First-principles data

PET-OMat-S (machine-learned potential) gives TiV3Mo8 in P-4m2 a volume of 16 Å³ per atom.

GGA-PBEsol predicts that Ti$_{6}$NO in No. 163 has an energy of formation of -1.3 eV per atom.

PBEsol+U gives a neutral oxygen interstitial defect in Ti$_{2}$CSb in No. 166 (28-atom supercell) a density of states within about 0.4 eV of the Fermi level of 0.673 states/eV per atom.

PET-OMat-S (machine-learned potential) gives Al$_{5}$Cu$_{2}$AgCo$_{2}$ in No. 8 an energy of formation of -0.2 eV per atom.

GGA-PBEsol predicts that the (001) surface of Ag3Te2 in P-421m (5.1 Å film) has a theoretical band gap of 0.0 eV.

LDA gives a neutral lithium interstitial defect in GaScY$_{6}$N$_{8}$ in No. 166 (48-atom supercell, elemental reference states) (remark: doubtful: it includes the strain energy of another functional's geometry) a defect formation energy of 0.7 eV.

r²SCAN predicts that the (10$\bar{1}$0) surface of GaIn$_{2}$AgSc$_{4}$ in No. 166 (d$_{slab}$ = 4.2 Å) has a surface energy of 1.3 J/m².

r²SCAN gives a neutral V vacancy (site 1 of 2) in Ta4V2C3 in P3m1 (36-atom cell, from the pure elements) a defect formation energy of 4.8 eV.